DFT results

Crystal; Space group; System; Method; Remark; Result
gas-phase dissociation Te(NMe2)(OH) → Te(OH) + NMe2; -; -; r2SCAN-D4//ωB97X-D3(BJ); not checked against measurements; bond dissociation energy D_0 1.77 eV
amorphous In-Ga-Zn oxide (In:Ga:Zn = 2:2:1); -; "In atom (bonded to 6 O; 3.23 Å from the defect) at interstitial H (charge -1; as H on metal; nearest metals Zn at 1.8 Å, In at 1.8 Å, Ga at 2.5 Å, Ga at 3.1 Å and In at 3.2 Å)"; DFT-r2SCAN; "not checked against measurements; a learned potential made the glass; usually not the lowest form at this charge; without the cell's charged background, about 0.2 eV higher per unit of positive charge; with the core hole its sign may differ"; "initial-state In 1s core-level binding energy shift relative to the In average in the defect-free film 0.05 eV; change in the atom's initial-state In 1s binding energy on introducing the defect -0.09 eV"
IGZO (InGaZnO4); #10; Zn antisite on the In site, with its cations ordered, on the In site with 6 O neighbours at a mean 2.19 Å, net spin 1 μB at charge 0 and 0 μB at charge -1, in a metastable form at charge -1; HISS; -; "mass-weighted lattice relaxation ΔQ between the 0 and -1 charge states 4.06 amu^½ Å; maximum displacement of any atom between the q = 0 and q = -1 geometries 0.26 angstrom"
Re3Ge7; #63; r2SCAN structure, axes a < b < c; PBEsol + Boltzmann transport with a constant relaxation time; "the same calculation in r2SCAN missed its lab check on Hall coefficients for a constant mean free path; so anisotropic that a polycrystal's value can lie far from the mean"; "normal Hall coefficient at 295 K (low field along a, negative for n-type conduction) -29.9 ×10⁻¹⁰ m³/C; low-field Hall coefficient R_0 for H ∥ b at T = 295 K -10.4 ×10⁻¹⁰ m³/C; ordinary weak-field Hall coefficient at 295 K with the field along the c axis (negative for electron-like carriers) -6.67 ×10⁻¹⁰ m³/C; orientation-averaged normal Hall coefficient at 295 K (low field, negative for n-type conduction) -15.7 ×10⁻¹⁰ m³/C"